According to r²SCAN+rVV10, a surface Rh atom (bonded to 9 Rh, and to Cl of the adsorbate; 0.1 Å above the adsorbate-free surface's top heavy atom; one of 7 alike) beside the adsorbed product of the step WCl4* → WCl3* + Cl* (earlier: WCl5 dissociates at its bond to Cl) on bare Rh(111) slab (1.01 nm⁻² coverage) (remark: the product may have lower forms) has a shortest bond length Rh-Rh of 2.64 Å, a longest bond length Rh-Rh of 2.72 Å and a bond length Rh-Cl (to the adsorbate) of 2.51 Å.